crystal; symmetry; system; theory; remark; log10 of the vacancy concentration per host atom required to trap 50% of the N at 100 °C; log10 of the vacancy concentration per host atom required to trap 50% of the N at 400 °C; log10 of the vacancy concentration per host atom required to trap 50% of the N at 800 °C
CoSi; P2₁3; bound N–vacancy pair, with the vacancy on the Si site,; r2SCAN+rVV10 on rescaled r2SCAN geometries; not checked against measurements; -24.9; -13.8; -8.8